ωB97M-V//r²SCAN+rVV10 gives the etch reaction GaF3(s) + 3 NH3(g) → Ga(NH2)3(g) + 3 HF(g) of bulk GaF3 in R-3c (remark: only r2SCAN+rVV10 has a lab check's verdict) an energy of the overall reaction per atom removed of 4.06 eV.